First-principles data

Q: What does r²SCAN+D4 give for tetragonal MoOF3 in I4mm, #107?
A: The enthalpy of formation is -2.50 eV atom⁻¹.

Q: What does DFT (r2SCAN) give for rhombohedral GaBe3Fe2 in R-3m, #166?
A: The enthalpy of formation is -0.12 eV atom⁻¹.

Task: estimate the DFT (PBE) result for monoclinic Rh5Fe4Sb in C2/m, #12.
Answer: enthalpy of formation -0.09 eV atom⁻¹

Task: estimate the DFT (r2SCAN) result for cubic Cr2MgO4 in Fd-3m, #227.
Answer: enthalpy of formation -2.64 eV atom⁻¹
Experiment gives it a formation enthalpy of -426.3 kcal/mol, or -2.641 eV/atom (298 K).

Q: What does r²SCAN+rVV10 give for rhombohedral Bi2Ca3I6 in R-3m, #166?
A: The enthalpy of formation is -1.49 eV atom⁻¹.

Task: estimate the DFT (PBE) result for monoclinic PtIr3Tm2B4 in C2, #5.
Answer: enthalpy of formation -0.69 eV atom⁻¹

Task: estimate the DFT (r2SCAN) result for orthorhombic VTiB4 in Pmmm, #47 (ISPIN = 1).
Answer: enthalpy of formation -0.94 eV atom⁻¹

Q: What does DFT (r2SCAN) give for tetragonal CrTlF4 in P4/mmm, #123?
A: The enthalpy of formation is -2.74 eV atom⁻¹.

Q: What does DFT (r2SCAN) give for orthorhombic Pb2BiO6As in Cmc2_1, #36?
A: The enthalpy of formation is -1.39 eV atom⁻¹.

Q: What does vdW-DF3-opt2 give for monoclinic CuBi2S3Cl in Cm, #8?
A: The enthalpy of formation is -0.48 eV atom⁻¹.

Task: estimate the DFT (r2SCAN) result for TbErCl6 in P-3.
Answer: enthalpy of formation -2.60 eV atom⁻¹

Task: estimate the DFT (r2SCAN) result for tetragonal IrFeMn4 in P4mm, #99.
Answer: enthalpy of formation -0.12 eV atom⁻¹